Computed values

PBE0-D3(BJ) on r2SCAN+rVV10 geometries predicts that one triplet O2 molecule in amorphous SiO2 of low density (at one cell's bottleneck, centred 3.19 Å from the nearest atom of the undisturbed glass, closest contact O to O 3.19 Å) (remark: not checked against measurements; the glass is a bond-switching model; the search can miss sites where the gas takes an electron or reacts; what the saddle joins is unconfirmed; the top is approximate, as no saddle converged) has a permeation activation energy EP (maximum along the most favorable pathway through the glass, measured from the free gas) of -0.15 eV and a migration barrier from the lowest-energy site to the highest saddle point on the most favorable path through the glass of 0.07 eV.